Calculated properties

ordered GaSe<sub>0.5</sub>S<sub>0.5</sub> in P3m1
functional: r2SCAN+D4
calculated minimum direct band gap: 1.571 eV

P<sub>2</sub>TaV in Imm2, (100) surface, d<sub>slab</sub> = 9.7 Å
functional: vdW-DF
electron work function: 4.58 eV

ordered CdS<sub>0.4</sub>Se<sub>0.4</sub>Te<sub>0.2</sub> in I-4m2, (100) surface, d<sub>slab</sub> = 6.5 Å
functional: GGA-PBEsol
specific surface energy: 0.37 J/m^2

ordered AlAs<sub>0.5</sub>Sb<sub>0.5</sub> in Cm
functional: GGA-PBEsol
length of lattice vector a: 7.253 Å
unit cell dimension b: 4.188 Å
unit-cell edge length c: 7.272 Å
theoretical density: 3.996 g/cm^3
mean NN distance: 2.518 Å
average distance from As to its 4 nearest neighbors: 2.512 Å